Simulation summary

Compound & Symmetry & System & Theory & Result \\
\hline
P2O5 & Fdd2 & at 300 K & DFT-r2SCAN & lattice thermal conductivity (a) 6.5 W/(m K); lattice thermal conductivity (b) 4.7 W/(m K); lattice thermal conductivity (c) 3.2 W/(m K) \\
triclinic BaSiB$_{2}$Se$_{6}$ & P1, no. 1 & V$_{\mathrm{Si}}^{0}$ defect, silicon chemical potential at its upper limit & DFT-r2SCAN & unrelaxed formation energy 4.78 eV \\
monoclinic MgMo$_{2}$O$_{7}$ & P2$_{1}$/c, no. 14 & evaluated at temperature T = 300 K & DFT-r2SCAN & frequency below which heat is carried (50%) 51 cm-1; frequency below which heat is carried (90%) 271 cm-1 \\
tetragonal Zr$_{2}$Pt$_{2}$GaBi & I$\bar{4}$2d, no. 122 & V$_{\mathrm{Bi}}$ defect & DFT-HSE06 & transition level above valence band (+1/0) 0.53 eV; transition level below conduction band (+1/0) 0.72 eV; transition level above valence band (0/-1) 0.69 eV; transition level below conduction band (0/-1) 0.56 eV; transition level above valence band (-1/-2) 0.86 eV; transition level below conduction band (-1/-2) 0.39 eV \\